DFT results

1. bare Rh(111), surface Rh atom (bonded to 9 Rh, and to N and Hf of the adsorbate; 0.2 Å above the adsorbate-free surface's top heavy atom; one of 2 alike) beside the adsorbed product of the step Hf(NMe2)4 → Hf(NMe2)3* + NMe2*, coverage 1.01 per nm²: RPBE ΔSCF on r²SCAN+rVV10 geometries (remark: its lab check passed, but had no case like this; the product may have lower forms) Rh 3d5/2 core-level binding energy relative to E_F (calibrated against one experimental peak) 307.11 eV, ΔBE(Rh 3d5/2) vs. the substrate peak -0.11 eV